{"formula": "TeO3", "sg": "R-3c", "case": "-4.5% biaxial strain in the (11-20) plane", "xc": "GW (G0W0@HSE06)", "calculated smallest direct gap [eV]": 4.529}
{"formula": "ordered Na1.5Li0.5Te", "sg": "P-4m2", "xc": "MACE-MPA-0 (machine-learned potential)", "lowest optical phonon at the zone centre (negative if imaginary) [cm⁻¹]": 62.35}
{"formula": "BaSrScNbO6", "sg": "Cm", "xc": "GW (G0W0@HSE06)", "calculated band gap [eV]": 4.96}
{"formula": "Na2PtSe2", "sg": "Cmc21", "case": "ε = +2.4% along [010], all other strain components zero", "xc": "LDA", "energy relative to the unstrained cell [meV/atom]": 2.050, "uniaxial stress, positive in tension [GPa]": 1.233}
{"formula": "AuZrAsO5", "sg": "C2/c", "xc": "PBEsol", "remark": "without LO-TO splitting", "highest zone-center phonon [cm-1]": 870}
{"formula": "CaAl2SnO6", "sg": "R3", "xc": "r2SCAN", "shear modulus (Hill average) [GPa]": 101.6, "Young's modulus (Hill average) [GPa]": 255.7, "elastic constant C11 [GPa]": 371.8, "elastic constant C12 [GPa]": 150.0, "elastic constant C13 [GPa]": 78.09}
{"formula": "MgTaCu4", "sg": "F-43m", "xc": "PBEsol", "Drude plasma energy (mean over directions) [eV]": 3.337, "resistivity times mean free path, ρλ (mean over directions) [10⁻¹⁶ Ω m²]": 13.32, "Poisson's ratio (Hill average)": 0.300, "longitudinal speed of sound in a polycrystal [km/s]": 5.106, "transverse speed of sound in a polycrystal [km/s]": 2.731, "elastic Debye temperature [K]": 382.4}
{"formula": "PdGe2", "sg": "Pnnm", "xc": "r2SCAN", "remark": "without LO-TO splitting", "highest zone-center phonon [cm-1]": 241}